DFT results

Task: estimate the G₀W₀@r²SCAN (with r²SCAN's spin-orbit coupling added) result for alpha-bismuth sesquioxide.
Answer: computed lowest direct energy gap at the G0W0 level including spin–orbit interaction 3.41 eV and computed E<sub>g</sub>,dir − E<sub>g</sub> (G0W0+SOC) 0.14 eV

Q: What does phonons alone in PBEsol, at 300 K give for Zr<sub>3</sub>C<sub>2</sub>N (P-3m1)?
A: The electron mean free path at room temperature is 14.0 nm.

Q: What does isotropic Eliashberg theory in r²SCAN give for Nb<sub>6</sub>Mo<sub>5</sub>Ru (Immm)?
A: The isotropic Migdal–Eliashberg critical temperature is 0.0 K.

Q: What does r2SCAN give for Mn<sub>6</sub>Sn<sub>2</sub>CN (P4/mmm)?
A: The volume is 13.9 Å³ per atom.

Task: estimate the AMSET (on r²SCAN's bands) result for calcium metagermanate wollastonite (P-1).
Answer: electron mobility in the photodiode 51.2 cm²/Vs and μ<sub>h</sub> (photodiode) 1.3 cm²/Vs

Q: What does phonons alone in PBEsol, with the spins held in order, at 300 K give for Fe<sub>6</sub>Ga (R-3m)?
A: The phonon-limited electron mean free path at room temperature is 5.0 nm and the ρ<sub>ph</sub>(300 K) is 28.21 μΩ-cm.

Task: estimate the BSE on r²SCAN result for Cu2MgIn2S5 (Cm).
Answer: S K-edge linear dichroism 0.47 Mb and E<sub>CBM</sub> − E<sub>peak</sub> for the first S K-edge XANES peak (BSE) -0.8 eV

Q: What does r2SCAN give for Ba<sub>2</sub>Mn<sub>2</sub>Bi<sub>2</sub>O (P6<sub>3</sub>/mmc)?
A: The shear modulus G is 26 GPa and the modulus of elasticity is 65 GPa.

Task: estimate the r2SCAN result for TbPd2Cu3 (P6/mmm).
Answer: shear modulus G 55 GPa and modulus of elasticity 144 GPa

Q: What does r²SCAN+U give for spinel nickel orthogermanate (remark: without scattering by spins)?
A: The lattice thermal conductivity along the a axis at room temperature from the Boltzmann transport equation with r2SCAN+U is 35.75 W/mK, the b-axis κ<sub>L</sub> at room temperature from the phonon BTE with r2SCAN+U is 35.75 W/mK, the lattice thermal conductivity along the c axis at room temperature (BTE, r2SCAN+U) is 35.75 W/mK, the lattice thermal conductivity along the most conductive direction at room temperature (BTE, r2SCAN+U) is 35.75 W/mK and the r2SCAN+U BTE mean phonon thermal conductivity at room temperature neglecting phonon-isotope scattering is 36.97 W/mK.

Task: estimate the r²SCAN+rVV10 result for Ru<sub>5</sub>Rh<sub>4</sub> (I4/mmm).
Answer: net magnetic moment μ 0.00 μ_B/atom

Task: estimate the isotropic Eliashberg theory in r²SCAN result for MgTiNi (P4/nmm).
Answer: superconducting critical temperature T<sub>c</sub> (isotropic Migdal–Eliashberg, r2SCAN, with any spin–orbit coupling correction) 1.9 K

Q: What does r2SCAN give for Sc<sub>2</sub>Au<sub>3</sub>Ga<sub>5</sub> (Cmc2<sub>1</sub>)?
A: The incompressibility is 109 GPa.

Task: estimate the r2SCAN result for C54 titanium disilicide.
Answer: E<sub>p</sub>,mid/E<sub>p</sub>,max of the three principal plasma energies 0.99, solar absorptivity of a planar surface 46 %, visible light transmittance of a film 10 nm thick 23 %, localized surface plasmon resonance quality factor −ε<sub>1</sub>/ε<sub>2</sub> at 633 nm 0.00, reflectance R at λ = 633 nm 49 % and polarization-dependent reflectance difference (633 nm) 1 points

Task: estimate the PBEsol result for Y3CuAl3Si2 (P-62m).
Answer: resistivity ρ at 300 K 36.2 μΩ-cm

Q: What does r2SCAN give for the (110) face of L21 Fe<sub>2</sub>TiGa?
A: The surface energy γ is 1.79 J/m^2.